Computed values

| crystal | symmetry | functional | result |
|---|---|---|---|
| ZrMn4Si2 | P42/mnm | r²SCAN | states at the Fermi level per eV per atom of its element (Zr 4d) 0.49; states at the Fermi level per eV per atom of its element (Mn 3d) 0.59; states at the Fermi level per eV per atom of its element (Si 3p) 0.14 |
| Ir4Zn | I4/m | r²SCAN | states at the Fermi level per eV per atom of its element (Ir 5d) 0.56; states at the Fermi level per eV per atom of its element (Zn 3d) 0.018 |
| CaLa3Ag2 | Pmc21 | r²SCAN | states at the Fermi level per eV per atom of its element (Ca 3d) 0.73; states at the Fermi level per eV per atom of its element (La 5d) 1.35; states at the Fermi level per eV per atom of its element (La 4f) 0.15; states at the Fermi level per eV per atom of its element (Ag 4d) 0.059 |
| rubidium hexaboride | Pm-3m | r²SCAN | states at the Fermi level per eV per atom of its element (B 2p) 0.21 |
| V2Ni3Pt | Pmm2 | r²SCAN | states at the Fermi level per eV per atom of its element (V 3d) 1.02; states at the Fermi level per eV per atom of its element (Ni 3d) 0.58; states at the Fermi level per eV per atom of its element (Pt 5d) 0.26 |
| Mg2GaBi | P4/mmm | r²SCAN | states at the Fermi level per eV per atom of its element (Ga 4s) 0.051; states at the Fermi level per eV per atom of its element (Ga 4p) 0.47; states at the Fermi level per eV per atom of its element (Bi 6s) 0.046; states at the Fermi level per eV per atom of its element (Bi 6p) 0.19 |
| V3Mn4Ge | Pmmm | r²SCAN | states at the Fermi level per eV per atom of its element (V 3d) 0.26; states at the Fermi level per eV per atom of its element (Mn 3d) 0.20; states at the Fermi level per eV per atom of its element (Ge 4s) 0.043; states at the Fermi level per eV per atom of its element (Ge 4p) 0.19 |
| Ti2CdC | P63/mmc | r²SCAN | states at the Fermi level per eV per atom of its element (Ti 3d) 0.71; states at the Fermi level per eV per atom of its element (Cd 4d) 0.013; states at the Fermi level per eV per atom of its element (C 2p) 0.066 |
| La4AsPSe2 | P2/m | r2SCAN+rVV10 | states at the Fermi level per eV per atom of its element (La 5d) 0.60; states at the Fermi level per eV per atom of its element (La 4f) 0.10; states at the Fermi level per eV per atom of its element (As 4s) 0.001; states at the Fermi level per eV per atom of its element (As 4p) 0.070; states at the Fermi level per eV per atom of its element (P 3p) 0.059; states at the Fermi level per eV per atom of its element (Se 4p) 0.062 |
| Ba8Pt4Ag | Cm | r²SCAN | states at the Fermi level per eV per atom of its element (Ba 5d) 0.42; states at the Fermi level per eV per atom of its element (Pt 5d) 0.031; states at the Fermi level per eV per atom of its element (Ag 4d) 0.009 |
| Ca8Ga2Al | Immm | r²SCAN | states at the Fermi level per eV per atom of its element (Ca 3d) 0.27; states at the Fermi level per eV per atom of its element (Ga 4s) 0.003; states at the Fermi level per eV per atom of its element (Ga 4p) 0.16; states at the Fermi level per eV per atom of its element (Al 3p) 0.18 |
| ScFeNiAl | F-43m | r²SCAN | states at the Fermi level per eV per atom of its element (Sc 3d) 0.38; states at the Fermi level per eV per atom of its element (Fe 3d) 0.93; states at the Fermi level per eV per atom of its element (Ni 3d) 0.34; states at the Fermi level per eV per atom of its element (Al 3p) 0.28 |
| Ti4C3As | P63/mmc | r²SCAN | states at the Fermi level per eV per atom of its element (Ti 3d) 0.64; states at the Fermi level per eV per atom of its element (C 2p) 0.12; states at the Fermi level per eV per atom of its element (As 4s) 0.014; states at the Fermi level per eV per atom of its element (As 4p) 0.65 |
| CrRuPt2 | P4/mmm | r²SCAN | states at the Fermi level per eV per atom of its element (Cr 3d) 0.98; states at the Fermi level per eV per atom of its element (Ru 4d) 1.54; states at the Fermi level per eV per atom of its element (Pt 5d) 0.66 |
| GaZr4N2S | P-6m2 | r²SCAN | states at the Fermi level per eV per atom of its element (Ga 4s) 0.016; states at the Fermi level per eV per atom of its element (Ga 4p) 0.22; states at the Fermi level per eV per atom of its element (Zr 4d) 0.56; states at the Fermi level per eV per atom of its element (N 2p) 0.061; states at the Fermi level per eV per atom of its element (S 3p) 0.049 |
| TiPd8Sb2 | C2/m | r²SCAN | states at the Fermi level per eV per atom of its element (Ti 3d) 0.68; states at the Fermi level per eV per atom of its element (Pd 4d) 0.19; states at the Fermi level per eV per atom of its element (Sb 5s) 0.036; states at the Fermi level per eV per atom of its element (Sb 5p) 0.37 |
| CaPd3Cu2 | P6/mmm | r²SCAN | states at the Fermi level per eV per atom of its element (Ca 3d) 0.11; states at the Fermi level per eV per atom of its element (Pd 4d) 0.37; states at the Fermi level per eV per atom of its element (Cu 3d) 0.11 |
| Sc2Zr | R32 | r²SCAN | states at the Fermi level per eV per atom of its element (Sc 3d) 0.89; states at the Fermi level per eV per atom of its element (Zr 4d) 1.07 |
| Ti5AgGa3 | P63/mcm | r²SCAN | states at the Fermi level per eV per atom of its element (Ti 3d) 1.00; states at the Fermi level per eV per atom of its element (Ag 4d) 0.055; states at the Fermi level per eV per atom of its element (Ga 4s) 0.008; states at the Fermi level per eV per atom of its element (Ga 4p) 0.12 |
| NiIr2Zn4 | I4/mmm | r²SCAN | states at the Fermi level per eV per atom of its element (Ni 3d) 0.16; states at the Fermi level per eV per atom of its element (Ir 5d) 0.23; states at the Fermi level per eV per atom of its element (Zn 3d) 0.010 |
| Y2PdS | Cmcm | r²SCAN | states at the Fermi level per eV per atom of its element (Y 4d) 0.67; states at the Fermi level per eV per atom of its element (Pd 4d) 0.13; states at the Fermi level per eV per atom of its element (S 3p) 0.059 |
| TeSe2 | Cmmm | r2SCAN+rVV10 | states at the Fermi level per eV per atom of its element (Te 5s) 0.032; states at the Fermi level per eV per atom of its element (Te 5p) 0.073; states at the Fermi level per eV per atom of its element (Se 4p) 0.18 |
| Mg5Pt10Si16 | F-43m | r²SCAN | states at the Fermi level per eV per atom of its element (Pt 5d) 0.11; states at the Fermi level per eV per atom of its element (Si 3p) 0.12 |
| Heusler Rh2CuSn | - | r²SCAN | states at the Fermi level per eV per atom of its element (Rh 4d) 0.60; states at the Fermi level per eV per atom of its element (Cu 3d) 0.15; states at the Fermi level per eV per atom of its element (Sn 5s) 0.020; states at the Fermi level per eV per atom of its element (Sn 5p) 0.11 |
| Pt9GaAl2 | P4/mmm | r²SCAN | states at the Fermi level per eV per atom of its element (Pt 5d) 0.77; states at the Fermi level per eV per atom of its element (Ga 4s) 0.091; states at the Fermi level per eV per atom of its element (Ga 4p) 0.15; states at the Fermi level per eV per atom of its element (Al 3p) 0.14 |
| SrMgAgSn2 | I-4m2 | r²SCAN | states at the Fermi level per eV per atom of its element (Sr 4d) 0.19; states at the Fermi level per eV per atom of its element (Ag 4d) 0.050; states at the Fermi level per eV per atom of its element (Sn 5s) 0.022; states at the Fermi level per eV per atom of its element (Sn 5p) 0.36 |
| BaAg2Au2 | I4/mmm | r²SCAN | states at the Fermi level per eV per atom of its element (Ba 5d) 0.53; states at the Fermi level per eV per atom of its element (Ag 4d) 0.047; states at the Fermi level per eV per atom of its element (Au 5d) 0.058 |
| Pd3Au3In | R-3m | r²SCAN | states at the Fermi level per eV per atom of its element (Pd 4d) 0.24; states at the Fermi level per eV per atom of its element (Au 5d) 0.081; states at the Fermi level per eV per atom of its element (In 5s) 0.095; states at the Fermi level per eV per atom of its element (In 5p) 0.28 |
| Sr2PdAgAl4 | Amm2 | r²SCAN | states at the Fermi level per eV per atom of its element (Sr 4d) 0.48; states at the Fermi level per eV per atom of its element (Pd 4d) 0.14; states at the Fermi level per eV per atom of its element (Ag 4d) 0.053; states at the Fermi level per eV per atom of its element (Al 3p) 0.42 |
| Cs2Co3FeF12 | R-3m | r2SCAN+U | states at the Fermi level per eV per atom of its element (Co 3d) 0.67; states at the Fermi level per eV per atom of its element (Fe 3d) 0.002; states at the Fermi level per eV per atom of its element (F 2p) 0.036 |
| V4MnSi3 | I4/mcm | r²SCAN | states at the Fermi level per eV per atom of its element (V 3d) 0.85; states at the Fermi level per eV per atom of its element (Mn 3d) 0.52; states at the Fermi level per eV per atom of its element (Si 3p) 0.081 |
| Y6As2P3S | C2/m | r²SCAN | states at the Fermi level per eV per atom of its element (Y 4d) 0.25; states at the Fermi level per eV per atom of its element (As 4s) 0.001; states at the Fermi level per eV per atom of its element (As 4p) 0.060; states at the Fermi level per eV per atom of its element (P 3p) 0.049; states at the Fermi level per eV per atom of its element (S 3p) 0.036 |